DFT results

Q: What does a dielectric-dependent hybrid+SOC give for AgTaO3/SrHfO3 on NdScO3(001) (remark: this method failed a lab check: barrier for electrons)?
A: The electron barrier from the first layer into the second is 2.11 eV.